First-principles data

According to revPBE+D3, cuprite dicopper oxide (remark: without LO-TO splitting) has a top optical phonon of 619 cm-1. Measurements on it find a highest zone-centre phonon of 637 cm⁻¹ (Γ4- (Γ15-) mode).